Computed values

PBE+D3(BJ) gives 2H-tin disulfide a volume of 22.4 Å³/atom.